Formula; Symmetry; System; Functional; Result
Zn₃BeCa₂P₄; P-3m1, no. 164; -; DFT-r2SCAN; "ρ 3.72 g/cm^3; decomposition energy ΔEd (compound minus competing phases) 18 meV per atom; atomisation energy per atom 3.42 eV atom⁻¹"
scheelite-type barium tungstate; -; hydrogen interstitial; r2SCAN, against HSE06's band edges; "donor transition level below the conduction band minimum 2.19 eV; acceptor CTL w.r.t. VBM 4.13 eV; depth ΔE of the deepest defect level from the closer of Ec and Ev 2.19 eV; formation energy of H_i⁺ at the VBM relative to H₂ gas -1.95 eV"
ReW₃Zr₂ (10-13); P6₃/mmc, no. 194; -; DFT-r2SCAN; γ_surf 3.1 J/m^2
ilmenite NiTiO3; R-3; -; r2SCAN+U; calculated bandgap 3.3 eV